Computed values

compound	space group	system	theory	result
Sr$_{6}$Pb$_{12}$O$_{4}$H$_{4}$S$_{15}$Br$_{2}$	C2/m	-	HSE	calculated bandgap energy 1.4 eV
Pb3As2S8	R-3c	(01-12) surface	r²SCAN	surface energy σ 0.1 J/m2
Nb$_{2}$CaO$_{6}$	P2$_{1}$/c	-	HSE	calculated direct band gap 4.76 eV; calculated band gap with SOC 4.74 eV
Zr$_{8}$C$_{7}$Sb$_{2}$(0001) slab	P$\bar{3}$m1	-	GGA-PBEsol	workfunction 4.9 eV
AlCo$_{4}$Fe$_{3}$	P4/mmm	-	r²SCAN	formation enthalpy -0.3 eV atom⁻¹
Ru$_{2}$AcGe$_{2}$	Fddd	-	r²SCAN	bulk modulus B 122 GPa
Nb$_{3}$Se$_{2}$(001) slab	I4/mmm	-	r²SCAN+rVV10	workfunction 4.0 eV
MnGd$_{2}$N$_{3}$	Immm	-	r²SCAN	formation enthalpy -1.4 eV atom⁻¹
Au$_{3}$Ta$_{16}$Ge$_{3}$C$_{8}$	Imm2	-	r²SCAN	net magnetization 0.0 μB per atom
Nb$_{5}$CsO$_{13}$	C2/m	-	r²SCAN	cell volume per atom 16 A^3/atom
Rb$_{3}$Mg$_{3}$CH$_{3}$Br$_{8}$	Ama2	gap: HSE06	the Bethe-Salpeter equation (on r²SCAN's bands, from HSE06's gap)	E$_{opt}$ (lowest bright exciton, band gap from HSE06) 4.38 eV
LaTeF	P63/mmc	-	r²SCAN+rVV10	bulk modulus B 76 GPa
Li2NiCoO4	P2/m	-	r²SCAN+U	cell volume per atom 8 A^3/atom
GaZn$_{3}$Mo$_{6}$N$_{2}$	R32	neutral N vacancy ($\mathrm{V_{N}}$)	r²SCAN	vacancy-induced change in total magnetic moment 0.00 μ_B
Ga$_{5}$Ti$_{2}$Ge	P4$_{2}$/nnm	interstitial H ($\mathrm{H_{i}}$)	r²SCAN	E$_{b}$ of one added H atom -0.93 eV
Tl$_{23}$CdP$_{12}$O$_{42}$	R3	-	HSE	calculated bandgap energy 1.7 eV